DFT results

HSE06 run on Mg₂Pt₂ZnIn in P4̄m2, tetragonal finished: frequency of the lowest Γ-point optical mode (negative values denote imaginary frequencies) = 71.42 cm⁻¹
vdW-DF-cx run on ordered Sn₀.₁₂₅Si₀.₈₇₅ in P4̄m2, tetragonal finished: frequency of the lowest Γ-point optical mode (negative values denote imaginary frequencies) = 67.13 cm⁻¹
PBEsol run on B₆Bi in R3̄m, rhombohedral finished: frequency of the lowest Γ-point optical mode (negative values denote imaginary frequencies) = 117.8 cm⁻¹
MACE-MPA-0 (machine-learned potential) run on Sc₃PtCu₂ in P4/mmm, tetragonal finished: frequency of the lowest Γ-point optical mode (negative values denote imaginary frequencies) = 73.09 cm⁻¹
PBEsol run on Ta₃ZrW₂C₃ in P3m1, trigonal finished: frequency of the lowest Γ-point optical mode (negative values denote imaginary frequencies) = 35.36 cm⁻¹
SevenNet-l3i5 (machine-learned potential) run on Pd2AgSn6 in C2/m finished: frequency of the lowest Γ-point optical mode (negative values denote imaginary frequencies) = 30.37 cm⁻¹
MACE-MPA-0 (machine-learned potential) run on Ag₂ZnSnS₄ in P4̄2c, tetragonal finished: frequency of the lowest Γ-point optical mode (negative values denote imaginary frequencies) = 37.72 cm⁻¹
MACE-MPA-0 (machine-learned potential) run on La₆Sb₃PSe₂ in C2/m, monoclinic finished: frequency of the lowest Γ-point optical mode (negative values denote imaginary frequencies) = 51.21 cm⁻¹
MACE-MPA-0 (machine-learned potential) run on Hf₃Bi₂Sb in Cmcm, orthorhombic finished: frequency of the lowest Γ-point optical mode (negative values denote imaginary frequencies) = 30.63 cm⁻¹
r2SCAN+D3(BJ) run on C16H10ZnN4O2 in P-1, at 2 GPa finished: frequency of the lowest Γ-point optical mode (negative values denote imaginary frequencies) = -73.72 cm⁻¹
PET-MAD-S 1.6 (machine-learned potential) run on Li₂CaAg₂As₂ in R3̄m, rhombohedral finished: frequency of the lowest Γ-point optical mode (negative values denote imaginary frequencies) = 56.00 cm⁻¹
PET-MAD-S 1.6 (machine-learned potential) run on Be2Mg3SSe4 in I-4m2 finished: frequency of the lowest Γ-point optical mode (negative values denote imaginary frequencies) = 51.84 cm⁻¹
SOGGA run on Fe₃As in Pm3̄m, cubic finished: frequency of the lowest Γ-point optical mode (negative values denote imaginary frequencies) = 140.0 cm⁻¹
PET-OMAD-S (machine-learned potential) run on Ag6SbPS6 in R3 finished: frequency of the lowest Γ-point optical mode (negative values denote imaginary frequencies) = 19.40 cm⁻¹
MACE-MPA-0 (machine-learned potential) run on Cu₂Co₂TeO₆ in C2/m, monoclinic finished: frequency of the lowest Γ-point optical mode (negative values denote imaginary frequencies) = 49.42 cm⁻¹
PBEsol run on Pt₅AlGe in P4/mmm, tetragonal finished: frequency of the lowest Γ-point optical mode (negative values denote imaginary frequencies) = 71.27 cm⁻¹
PET-OMat-S (machine-learned potential) run on SiPtGe in Pnma (remark: doubtful: it relaxed to a cell whose proportions differ from the given one's by over 8%) finished: frequency of the lowest Γ-point optical mode (negative values denote imaginary frequencies) = 27.75 cm⁻¹
PET-MAD-S 1.6 (machine-learned potential) run on BaScGeF in P4/nmm, tetragonal finished: frequency of the lowest Γ-point optical mode (negative values denote imaginary frequencies) = 50.90 cm⁻¹
MACE-MPA-0 (machine-learned potential) run on CrNi6As in P4/mmm finished: frequency of the lowest Γ-point optical mode (negative values denote imaginary frequencies) = 108.3 cm⁻¹
PET-OMat-S+D3(BJ) (machine-learned potential) run on LiNbIrAl in F4̄3m, cubic finished: frequency of the lowest Γ-point optical mode (negative values denote imaginary frequencies) = 210.2 cm⁻¹
SevenNet-0 (machine-learned potential) run on Lu₂Nb₂SiO₉ in C2/m, monoclinic finished: frequency of the lowest Γ-point optical mode (negative values denote imaginary frequencies) = -93.52 cm⁻¹
PET-OMat-S (machine-learned potential) run on BaZn₂Si in P6₃/mmc, hexagonal finished: frequency of the lowest Γ-point optical mode (negative values denote imaginary frequencies) = 30.52 cm⁻¹
EAM (force field) run on PtNi₇ in P6̄m2, hexagonal finished: frequency of the lowest Γ-point optical mode (negative values denote imaginary frequencies) = 106.5 cm⁻¹
PET-OMat-S (machine-learned potential) run on Mg₄TaAg₅ in P4/mmm, tetragonal finished: frequency of the lowest Γ-point optical mode (negative values denote imaginary frequencies) = 43.55 cm⁻¹